Bi<sub>2</sub>In<sub>4</sub>Sr in C2/m, on the lattice of BaIn4Bi2 by DFT-PBEsol → lowest optical phonon at the zone centre (negative if imaginary) 30.21 cm⁻¹
S<sub>2</sub>Se<sub>2</sub>TeZn<sub>5</sub> in R3m, +1.5% biaxial strain in the (10-10) plane by Stillinger-Weber (force field) → lowest optical phonon at the zone centre (negative if imaginary) 46.16 cm⁻¹